Calculated properties

Calculations on SiH3SiH2(ads) on Rh(211) with an initial acetylacetonate coverage of 1.7 per nm² (1.78 nm² cell, acac: acetylacetonate) with RPBE//rev-vdW-DF2 (remark: the same calculation in rev-vdW-DF2 missed its lab check on clean surfaces) yield an energy of formation from SiH4(g) and H2(g) of -0.83 eV.
Calculations on CHC(O)CCHCO adsorbed on Ir(100) with optB88-vdW//rev-vdW-DF2 (remark: the same calculation in rev-vdW-DF2 missed its lab check) yield a formation energy relative to CH4(g), H2O(g) and H2(g) of 5.24 eV.
Calculations on interstitial H near the interface of Al2O3 on cation-terminated In0.5Ga0.5As(001) (0.1 Å into the amorphous Al2O3 from interface 1, the upper cation-terminated (001) face of In0.5Ga0.5As against Al2O3, bonded to 1 O at charge +1, bonded to 1 O at charge -1, Fermi level at the VBM of In0.5Ga0.5As, against H2 molecules) with HSE (remark: one site in one model; its depth differs with its charge; not checked against measurements) yield a ΔH_f (q = +1) of -0.79 eV.
With HISS, we obtain for interstitial H near the interface of nitrided SiO2 on Si(110) (interface 1, depth 0.5 Å (a-SiO2), coordinated by 1 N at charge +1 and by 1 Si at charge -1, E_F = Si VBM, H2 reference molecules) (remark: one site in one model; not checked against measurements) a ΔH_f (q = +1) of -0.60 eV and a ΔH_f (q = -1) of 2.50 eV.